Q: What does HSE06+D3 give for rhombohedral C6H12N3OP (R3m) (at 2 GPa)?
A: The CBM effective mass is 0.94 m_e.

Q: What does HSE give for Li5PTe (P4/mmm) (on the lattice of Li5PSe)?
A: The CBM effective mass is 0.41 m_e.

Q: What does r²SCAN+D3(BJ) give for β-tellurium dioxide (Pbca) (at 2 GPa)?
A: The CBM effective mass is 0.59 m_e.

Task: estimate the rVV10 result for monoclinic C2As2F12N2Te4 (P2_1/c) (at 3 GPa).
Answer: CBM effective mass 1.01 m_e